Calculated properties

- polar orthorhombic (space group No. 29) HfO₂ co-substituted with Y (6.25% of cation sites) and Ti (3.12% of cation sites) plus compensating O-site vacancies (1.56% of O sites), zero pressure, single Hf₂₉Y₂TiO₆₃ SQS realization, uniform (no nucleation or domain walls) switching via Pbcm with through-plane O displacement past the cations: HSE06 on r2SCAN+rVV10 geometries (remark: not checked against measurements) barrier height for polarization switching 178.8 meV per formula unit
- cubic TiC (No. 225), silver diffusing by the vacancy mechanism, substitutional on the C site, paired with V_C: DFT-r2SCAN (remark: not checked against measurements) impurity–vacancy binding energy (positive if attractive) 0.12 eV
- cubic GaAs (No. 216), H interstitial at the (111) intrinsic stacking fault, q = +1, with respect to the lowest-energy bulk site on the polar fault's low-energy side: PBEsol on rescaled r2SCAN geometries (VASP) (remark: not checked against measurements; uncertain by about 0.005 eV from the potential step across the fault) relative energy of the site coordinated by 1 As, 1.7 Å from the fault centre towards the cation-terminated face -0.054 eV
- non-crystalline Ga-Zn oxide of metal composition Ga:Zn = 2:1, O vacancy holding one H (charge 0; as H on metal; the missing O was bonded to 3 Ga; nearest metals Ga at 1.5 Å, Ga at 2.0 Å, Ga at 2.7 Å, Zn at 2.8 Å and Zn at 3.4 Å): DFT-HSE06 (remark: not checked against measurements; a learned potential made the glass) E_q − ½(E_(q−1) + E_(q+1)) (> 0: charge state q never stable) 0.50 eV